Simulation summary

HSE06-D3//r2SCAN+rVV10 gives AlCl₃ on GaN(0001) covered by F at three-quarters of a monolayer, counted per top Ga atom (non-dissociative adsorption, θ = 0.95 nm⁻²) (remark: not checked against measurements; partly dissociated, with a bond stretched by over 18%; the slab has an unscreened polarization field; counts from the monomer, though the vapour can be largely dimers; at best metastable, as a reacted form is lower in r2SCAN+rVV10; a bond of the surface opens) an adsorption energy (negative if bound) of -3.70 eV.

ωB97X-D3(BJ) predicts that the transition state of the gas-phase ligand exchange WF6 + Al(N(CH3)2)3 → W(N(CH3)2)F5 + Al(N(CH3)2)2F (singlet PES, step 1/2) has a Al-F distance (bond that the reaction forms) of 2.18 Å and a Al-F Mayer bond order (bond that the reaction forms) of 0.21.

transition-state theory on rev-vdW-DF2//r2SCAN+rVV10 predicts that the reaction MoCl5 → MoCl4* + Cl* (opening one of the surface's Si-O bonds) on a-SiO₂ in the dried state (surface concentration of free OH: 1.4/nm²) with Si sites that are strained and exposed (1.45 nm² supercell, gas pressure 10 Pa) (remark: this method missed its lab check on sticking probabilities; an upper limit; no saddle was found; one patch of a glass that a learned potential made; the slab has a lower form) has a log10 of the net rate per site in s⁻¹, ignoring competing reactions (150 °C) of 4.2, a log10 of the net rate per site in s⁻¹, ignoring competing reactions (250 °C) of 4.1, a log10 of the net rate per site in s⁻¹, ignoring competing reactions (350 °C) of 4.1 and a log10 of the net rate per site in s⁻¹, ignoring competing reactions (450 °C) of 4.0.

CCSD(T)//ωB97X-D3(BJ) gives the gas-phase dissociative ionization e⁻ + SbHMe → SbH⁺ + CH3 + 2 e⁻ (remark: not checked against measurements) a thermochemical threshold energy at 0 K of 10.77 eV.

rev-vdW-DF2 gives the Si₃H₈(a) + Cl(a) → SiH₃SiH₂SiH₂(a) + HCl(a) step at the silicon-terminated (011) plane of PtSi (indexed with b < a < c) (remark: not checked against measurements) a reaction energy (each species adsorbed separately) of 0.57 eV.

ωB97M-V//ωB97X-D3(BJ) predicts that gaseous GeH2(NH2) (name: amidodihydridogermanium) has a change in the cation's energy on relaxing from the neutral's geometry of -1.03 eV and a change in the anion's energy on relaxing from the neutral's geometry of -0.73 eV.

ωB97M-V//ωB97X-D3(BJ) predicts that gaseous Rh(O2CH)⁺ (doublet, cation of: (formato)rhodium) has an electronic energy of the quartet relative to the doublet of 0.36 eV.

LAK on r2SCAN geometries predicts that an O atom (bonded to 4 In at 2.15 to 2.27 Å) in In-Ga-Zn oxide (amorphous, 2:1:1 metal atomic ratio) (no defects, quench #3) (remark: such values missed their lab check; a learned potential made the glass; the sign means little, as η is near 1) has a quadrupole coupling C_Q of ¹⁷O of -1.70 MHz.

scalar-relativistic r2SCAN gives an isolated pair of neutral P and Sb atoms (lowest electronic state found, spin-unrestricted) a net number of unpaired spins (0.25 Å apart) of 0.00, a net number of unpaired spins (0.3 Å apart) of 0.00, a net number of unpaired spins (0.35 Å apart) of 0.00, a net number of unpaired spins (0.45 Å apart) of 2, a net number of unpaired spins (0.5 Å apart) of 2 and a net number of unpaired spins (0.6 Å apart) of 0.00.

LAK on r2SCAN geometries gives a Zn atom (bonded to 5 O; 3.66 Å from the defect) at an O vacancy (charge 0; the missing O was bonded to 3 Ga; nearest metals Ga at 1.4 Å, Ga at 1.6 Å, Ga at 3.3 Å, Zn at 3.3 Å and Zn at 3.3 Å) in In-Ga-Zn oxide (amorphous, 1:3:2 metal atomic ratio) (remark: such values missed their lab check; a learned potential made the glass) a quadrupole coupling C_Q of ⁶⁷Zn of 14.9 MHz.

LDA on r2SCAN+rVV10 geometries predicts that a free-standing HfO₂ slab (parent phase: polar orthorhombic Pca21, orientation: (011), cation layers: 8) (polar axis [001], NH₃-covered surfaces (3 NH₃/37 Å² each)) (remark: not checked against measurements; includes the effect of the field from its faces' net charge) has an excess energy per surface area (mean of both faces, relative to the crystal and free NH3 at 0 K) of 0.188 J/m² and an energy relative to the bulk monoclinic (P21/c) phase and free NH3 at 0 K of 103.1 meV per cation.

HSE06 gives manganese at the gallium position in InGaZnO₄ (IGZO) [P2/m, #10] (cation-ordered phase, lowest-total-energy configuration at each defect charge) (remark: not checked against measurements) a relaxation volume (charge 0) of 0.3 Å³.

scalar-relativistic MP2 predicts that an isolated pair of neutral Rh and Lu atoms (lowest electronic state found, relative to the separate atoms) (remark: not checked against measurements; less sure, as one determinant describes the pair poorly; far from CCSD(T), as second order isn't enough) has an interaction energy (1.5 Å apart) of 10.40 eV and an interaction energy (1.6 Å apart) of 3.117 eV.

ωB97X-D3(BJ) gives the transition state of the gas-phase silylation Pt(CH3)3Cp + SiH4 → Pt(SiH3)(CH3)3 + CpH (singlet path) a magnitude of the imaginary frequency of 1143 cm-1, a Pt-H distance (additional bond between the two reactants) of 1.77 Å, a Pt-H Mayer bond order (additional bond between the two reactants) of 0.29, a C-Si distance (additional bond between the two reactants) of 4.52 Å, a C-Si Mayer bond order (additional bond between the two reactants) of 0.13 and a total Hirshfeld charge on the first reactant's atoms of 0.11 e.

r²SCAN predicts that CoSi₂ (cobalt disilicide) [Fm3̄m, #225] (CaF2 prototype, tensile axis ∥ [100], constant hydrostatic P = 4 GPa, other σij relaxed, σ = ε = 0 under pressure alone) (remark: run without spin, though a magnetic state lies lower at the highest stress; past the first instability in r2SCAN) has a volume change (at 30% tensile strain) of 10.3 %, a volume change (at 32.5% tensile strain) of 11.7 %, a volume change (at 35% tensile strain) of 13.0 %, a volume change (at 37.5% tensile strain) of 14.4 %, a volume change (at 40% tensile strain) of 15.8 % and a volume change (at 42.5% tensile strain) of 17.2 %.

harmonic transition-state theory on rev-vdW-DF2 predicts that N(CH₃)₂ loss from AlH₂(N(CH₃)₂)* to give AlH₂* + N(CH₃)₂* on Al₃Ti(110) (Al-terminated) (remark: this method missed its lab check on barriers) has a log10 of the forward rate constant in s⁻¹ (200 °C) of 4.3, a log10 of the forward rate constant in s⁻¹ (300 °C) of 5.9, a log10 of the forward rate constant in s⁻¹ (400 °C) of 7.0, a log10 of the backward rate constant in s⁻¹ (300 °C, per site at unit coverages) of 8.0 and a log10 of the reaction probability per collision from the gas (300 °C) of 0.0.

r2SCAN + T-matrix and Boltzmann transport predicts that arsenic at the gallium position in alpha-gallium oxide [R3̄c, #167] (defects of charge +2 at 1×10²⁰ cm⁻³, no scattering by free electrons or holes, mean over crystal directions) (remark: this method missed its lab check on dopants that give free carriers; the defect's scattering is probably a little low) has a lattice thermal conductivity at 300 K (free paths limited by boundaries to 20 nm) of 5.63 W/(m K), a lattice thermal conductivity at 300 K (free paths limited by boundaries to 100 nm) of 8.68 W/(m K) and a lattice thermal conductivity at 300 K (free paths limited by boundaries to 1000 nm) of 12.9 W/(m K).

RPBE//r2SCAN+rVV10 gives the reaction SiH2Cl* + H* → SiH2* + HCl(g) (elimination from an adsorbed fragment; the group's Cl leaves with the other site's H, and its Si atom bonds to that site) at two neighbouring top atoms (C-SiH2Cl and C-H) on 4H-SiC(0001̄) slab with the remaining surface sites capped by H atoms (A_cell = 0.98 nm²) (remark: not checked against measurements) a reaction energy (to the separated products) of 2.27 eV, a reaction energy (to the adsorbed products, before desorption) of 2.34 eV and a desorption energy of the gaseous product of -0.07 eV.

ωB97X-D3(BJ) gives the gas-phase oxidative addition Ru(acac)2(CO) + HCl → RuH(acac)2Cl(CO) (acac: acetylacetonate) a Hirshfeld charge on the Ru in the first reactant of 0.49 e, a Cl-H distance (reacting bond in the second reactant) of 1.28 Å, a Cl-H Mayer bond order (reacting bond in the second reactant) of 0.99 and a Hirshfeld charge on the Cl in the second reactant of -0.13 e.

RPBE predicts that a coherent epitaxial V film on Au(110) (remark: the same calculation in r2SCAN+rVV10 missed its lab check on wetting) has an energy per atom to add monolayer 3 from the unstrained bulk metal of -0.39 eV.

PBEsol gives TiO₂ in the rutile structure with Sc on 1 of the Ti sites and H on 1 of the interstitial sites in 8 formula units (lowest-energy config. found, stress = 0, SG P1, ideal rutile axes, a ≤ b) (remark: the same calculation in PBEsol on the r2SCAN+rVV10 structure missed its lab check) an optical permittivity along a of 6.49, an optical permittivity along b of 6.54 and an optical permittivity along c of 7.47.

ωB97M-V//ωB97X-D3(BJ) predicts that the gas-phase dissociative ionization e⁻ + Hf(NEt2)2 → Hf(NEt2) + NEt2⁺ (rearranged) + 2 e⁻ (remark: not checked against measurements) has a thermochemical threshold energy at 0 K of 8.82 eV.

optB88-vdW//rev-vdW-DF2 gives the reaction Mo(acac)3* + O* → Mo(acac)2* + CH3C(O)2CHC(CH3)O* on Mo(110) (acac: acetylacetonate) (remark: the same calculation in rev-vdW-DF2 missed its lab check; a much lower path may exist; only an estimate, as no saddle converged) an activation barrier from the separately adsorbed reactants of 1.90 eV.

r2SCAN+SOC gives Ba (barium) [Cmcm, #63] (relaxed using the r2SCAN functional, a the shortest axis and b the longest) (remark: the structure isn't fully relaxed; the lattice has imaginary phonons at 295 K in one or more functionals) a ballistic conductance per area (across the (001) plane) of 0.217 ×10¹⁵ S/m², a ballistic conductance per area (across the (100) plane) of 0.219 ×10¹⁵ S/m², a ballistic conductance per area (across the (010) plane) of 0.210 ×10¹⁵ S/m², a ballistic conductance per area (across the (110) plane) of 0.219 ×10¹⁵ S/m², a ballistic conductance per area (across the (101) plane) of 0.230 ×10¹⁵ S/m² and a ballistic conductance per area (across the (011) plane) of 0.227 ×10¹⁵ S/m².

RPBE-D3//r2SCAN+rVV10 predicts that SiMe3(NMe2) adsorbed on bare AlN(10-10) (coverage 1.08 per nm², reacted: split into SiC4H12N (on Al and N) and CH3 (on Al), 1 Si-C bond opened) (remark: not checked against measurements; other products may be lower) has a reactive adsorption energy from the gas (negative if exothermic) of -3.50 eV.

PBE0-D3(BJ)//ωB97X-D3(BJ) predicts that the gas-phase dissociative electron attachment e⁻ + SeCl(NEtMe) → Se(NEtMe) + Cl⁻ (remark: not checked against measurements) has a thermochemical threshold energy at 0 K of -0.94 eV.

transition-state theory on rev-vdW-DF2//r2SCAN+rVV10 gives tris(acetylacetonato)ruthenium adsorbed on amorphous WO3 with 4.1 OH per nm² (a model of tungsten's native oxide) (1.46 nm² cell, gas at 10 Pa) (remark: not checked against measurements; one patch of a glass that a learned potential made) a log10 of the equilibrium fractional coverage by the intact molecule, ignoring reactions (250 °C) of -4.0.

transition-state theory on HSE06-D3(BJ)//r2SCAN+rVV10 predicts that the etch step (*N)3Si(NH2) + HF(g) + H2O(g) → (*N)2SiF(NH2) + *NH + H2O(g) (HF breaking the Si-N back bond, with H2O as the proton's relay) on amorphous Si₃N₄ slab bearing 4.3 NH₂ and 4.3 NH per square nanometer of surface (Si center with Si-N distances of 1.72, 1.75, 1.77 and 1.77 Å before reaction, 1.77 Å bond cleaved, 1.16 nm² simulation cell) (remark: r2SCAN+rVV10 missed its lab check on barriers; a lower path may exist; its edge-sharing tetrahedra may be unusually reactive; one patch of a glass that a learned potential made; one site of one small amorphous model; the surface is metastable, as it has a lower form) has a log10 of the rate constant of crossing the barrier in s⁻¹ (from the adsorbed state, 25 °C) of -18.0, a log10 of the rate constant of crossing the barrier in s⁻¹ (from the adsorbed state, 250 °C) of -4.5 and a log10 of the rate constant of crossing the barrier in s⁻¹ (from the adsorbed state, 600 °C) of 2.7.

HSE06+D3(BJ)//r2SCAN+rVV10 predicts that a 6-atom Ir cluster on the bare MgO(100) surface (most favorable adsorption geometry found, cluster unreacted with the surface) (remark: the same calculation in r2SCAN+rVV10 missed its lab check) has a binding energy per atom against isolated adatoms (positive if bound) of 2.36 eV, a binding energy per atom against free atoms (positive if bound) of 4.42 eV and an energy to split into adsorbed clusters of 4 and 2 atoms of 4.51 eV.

B2GP-PLYP-D3(BJ)//ωB97X-D3(BJ) gives the gas-phase ion-pair dissociation e⁻ + WH₂Cl₃ → WHCl₃⁺ + H⁻ + e⁻ (remark: not checked against measurements; a structure keeps a stray imaginary mode) a thermochemical threshold energy at 0 K of 9.76 eV.

HSE06 predicts that a germanium–silicon divacancy in zinc-blende SiGe [F4̄3m, #216] (an ordered alloy, charge -2, spin 1, about Cs symmetry, nucleus: Si with 4 Ge at 2.40 to 2.42 Å, 8.06 Å from the atom with the most spin, mean of 2 alike) (remark: the isotropic part lacks core polarization) has a principal ²⁹Si hyperfine value (smallest in size) of -5.24 MHz, a principal ²⁹Si hyperfine value (middle in size) of -5.33 MHz and a principal ²⁹Si hyperfine value (largest in size) of -8.47 MHz.

r2SCAN ΔSCF on r2SCAN+rVV10 geometries gives a Hf atom (in C11H24HfN3, which has no bond to the surface; bonded to 3 N and 5 C) of reacted HfCp(NMe2)3 (turned into C11H24HfN3 (with H from the slab, with no bond to the surface)) on Ru(0001), with a full layer of H in fcc hollows (coverage 0.99 per nm²) (remark: not checked against measurements; other products may be lower; the hole is probably overscreened in this small cell; a charge-transfer final state, so the main line may lie higher; less sure for a transition metal in a compound) a core-level Hf 4f7/2 binding-energy shift (relative to Hf bonded to 3 N and 5 C in gaseous HfCp(NMe2)3, after adding the adsorbate-free surface's work function) of 1.13 eV and a final-state (screening) part of the Hf 4f7/2 shift (relative to Hf bonded to 3 N and 5 C in gaseous HfCp(NMe2)3, after adding the adsorbate-free surface's work function) of -1.79 eV.